First-principles data

We ran ωB97X-D3(BJ) on gaseous Co(EtCp)2⁻ (triplet, anion of: bis(ethylcyclopentadienyl)cobalt) and found that its zero-point energy is 7.561 eV. When gaseous TiMe4⁻ (doublet, anion of: tetramethyltitanium) is calculated with ωB97X-D3(BJ), the zero-point energy is 3.638 eV. When gaseous BCl2(NMe3)⁺ (singlet, cation of: dichloro(trimethylamine)boron) is calculated with ωB97X-D3(BJ), the zero-point energy is 3.610 eV. We ran ωB97X-D3(BJ) on gaseous BaH⁻ (singlet, anion of: barium monohydride) and found that its zero-point energy is 0.060 eV and its ω_e is 974 cm^-1. When gaseous Co(SiH3)⁺ (quartet, cation of: (silyl)cobalt) is calculated with ωB97X-D3(BJ), the zero-point energy is 0.652 eV, the lowest vibrational frequency in the harmonic approximation is 239 cm^-1 and the highest vibrational frequency in the harmonic approximation is 2308 cm^-1. When gaseous MoCp2F⁻ (singlet, anion of: bis(cyclopentadienyl)fluoromolybdenum) is calculated with ωB97X-D3(BJ), the zero-point energy is 4.616 eV. When gaseous Nb(NtBu)H3 (name: (tert-butylimido)trihydridoniobium) is calculated with ωB97X-D3(BJ), the zero-point energy is 3.993 eV. When gaseous AsH(NH2) (name: amidohydridoarsenic) is calculated with ωB97X-D3(BJ), the zero-point energy is 0.891 eV, the lowest vibrational frequency in the harmonic approximation is 353 cm^-1 and the highest vibrational frequency in the harmonic approximation is 3712 cm^-1. We ran ωB97X-D3(BJ) on gaseous SnCl (name: tin monochloride) and found that its zero-point energy is 0.022 eV and its ω_e is 362 cm^-1. When gaseous PMe2(OSiMe3)⁺ (doublet, cation of: dimethyl(trimethylsiloxy)phosphine) is calculated with ωB97X-D3(BJ), the zero-point energy is 5.247 eV. We ran ωB97X-D3(BJ) on gaseous PCl2(OtBu)⁺ (doublet, cation of: (tert-butoxy)dichlorophosphine) and found that its zero-point energy is 3.568 eV. We ran ωB97X-D3(BJ) on gaseous Mo(CO)(PH3) (name: carbonyl(phosphine)molybdenum) (remark: a ground state's spin is unsure; the neutral has a lower form) and found that its zero-point energy is 0.974 eV, its lowest vibrational frequency in the harmonic approximation is 66 cm^-1 and its highest vibrational frequency in the harmonic approximation is 2451 cm^-1. We ran ωB97X-D3(BJ) on gaseous NiCl2(NCMe)⁻ (doublet, in loosely held pieces, anion of: (acetonitrile)dichloronickel) and found that its zero-point energy is 1.314 eV. We ran ωB97X-D3(BJ) on gaseous B(OH)2 (name: dihydroxoboron) and found that its zero-point energy is 0.860 eV, its lowest vibrational frequency in the harmonic approximation is 435 cm^-1 and its highest vibrational frequency in the harmonic approximation is 3924 cm^-1. We ran ωB97X-D3(BJ) on gaseous Si(iPr)3⁻ (singlet, anion of: triisopropylsilicon) and found that its zero-point energy is 7.641 eV. We ran ωB97X-D3(BJ) on gaseous SiCl2(PH3)⁻ (doublet, in loosely held pieces, anion of: dichloro(phosphine)silicon) and found that its zero-point energy is 0.762 eV, its lowest vibrational frequency in the harmonic approximation is 43 cm^-1 and its highest vibrational frequency in the harmonic approximation is 2490 cm^-1. When gaseous W(CO)5(NH3) (name: amminepentacarbonyltungsten) is calculated with ωB97X-D3(BJ), the zero-point energy is 2.183 eV. When gaseous AlMe(NEt2)⁺ (singlet, cation of: (diethylamido)(methyl)aluminium) is calculated with ωB97X-D3(BJ), the zero-point energy is 4.767 eV. We ran ωB97X-D3(BJ) on gaseous B(SiH3)Cl2⁻ (doublet, anion of: dichloro(silyl)borane) and found that its zero-point energy is 0.806 eV, its lowest vibrational frequency in the harmonic approximation is 119 cm^-1 and its highest vibrational frequency in the harmonic approximation is 2150 cm^-1. We ran ωB97X-D3(BJ) on gaseous SiI3⁻ (singlet, anion of: triiodosilyl radical) and found that its zero-point energy is 0.072 eV. When gaseous GeH2Et⁻ (singlet, anion of: ethyldihydridogermanium) is calculated with ωB97X-D3(BJ), the zero-point energy is 2.110 eV. When gaseous InMe(SH) (name: methyl(sulfanyl)indium) is calculated with ωB97X-D3(BJ), the zero-point energy is 1.204 eV, the lowest vibrational frequency in the harmonic approximation is 57 cm^-1 and the highest vibrational frequency in the harmonic approximation is 3187 cm^-1. We ran ωB97X-D3(BJ) on gaseous Mg(OMe)2 (name: dimethoxomagnesium) and found that its zero-point energy is 2.254 eV. When gaseous VO2(OH)⁺ (doublet, cation of: hydroxodioxovanadium) is calculated with ωB97X-D3(BJ), the zero-point energy is 0.524 eV, the lowest vibrational frequency in the harmonic approximation is 195 cm^-1 and the highest vibrational frequency in the harmonic approximation is 3771 cm^-1. We ran ωB97X-D3(BJ) on gaseous SnH3(SiH3)⁺ (doublet, cation of: trihydrido(silyl)tin) and found that its zero-point energy is 1.180 eV, its lowest vibrational frequency in the harmonic approximation is 93 cm^-1 and its highest vibrational frequency in the harmonic approximation is 2327 cm^-1. When gaseous MoO2Cl(OMe)⁻ (doublet, anion of: chloro(methoxo)dioxomolybdenum) is calculated with ωB97X-D3(BJ), the zero-point energy is 1.324 eV. We ran ωB97X-D3(BJ) on gaseous CF2=C=CF2⁻ (doublet, anion of: tetrafluoroallene) and found that its zero-point energy is 0.589 eV, its lowest vibrational frequency in the harmonic approximation is 57 cm^-1 and its highest vibrational frequency in the harmonic approximation is 1490 cm^-1. When gaseous MoClBr2⁻ (quintet, anion of: dibromochloromolybdenum) is calculated with ωB97X-D3(BJ), the zero-point energy is 0.060 eV. We ran ωB97X-D3(BJ) on gaseous Ru(C2H4)⁻ (doublet, anion of: (ethylene)ruthenium) and found that its zero-point energy is 1.405 eV, its lowest vibrational frequency in the harmonic approximation is 474 cm^-1 and its highest vibrational frequency in the harmonic approximation is 3121 cm^-1. We ran ωB97X-D3(BJ) on gaseous Si(allyl)F3⁻ (doublet, anion of: (allyl)trifluorosilane) (remark: the ion is at best metastable) and found that its zero-point energy is 2.060 eV. When gaseous SiF3(OAc)⁺ (doublet, cation of: (acetato)trifluorosilane) is calculated with ωB97X-D3(BJ), the zero-point energy is 1.643 eV. When gaseous Ir(OH)3⁻ (doublet, anion of: trihydroxoiridium) is calculated with ωB97X-D3(BJ), the zero-point energy is 1.093 eV, the lowest vibrational frequency in the harmonic approximation is 126 cm^-1 and the highest vibrational frequency in the harmonic approximation is 3817 cm^-1.